DFT results

With rev-vdW-DF2, we obtain for Pb$_4$C$_3$Ge (space group P3m1, #156) a N(E) within ~0.2 eV of E$_F$ of 0.293 states/eV per atom.
With rev-vdW-DF2, we obtain for CrTaTe4 (space group No. 10) an average Cr-site bond length (6 nearest neighbors) of 2.715 Å.
Calculations on Ru$_2$PtNi (space group P4/mmm, #123) (-1.2% uniaxial strain along [100]) with PET-OMat-S (machine-learned potential) yield a strain-induced change in total energy of 1.548 meV/atom and a uniaxial stress (tension positive) of -3.040 GPa.
With PET-OMat-S (machine-learned potential), we obtain for Sn6Pb5Si (space group P1) a G$_{VRH}$ of 13.54 GPa, a Hill-averaged Young's modulus of 35.43 GPa, an isotropic Poisson ratio (VRH) of 0.308, a polycrystalline longitudinal elastic wave velocity v$_l$ of 2.742 km/s, a S-wave velocity of the polycrystalline material of 1.444 km/s and an elastic Debye temperature θ$_D$ of 143.2 K.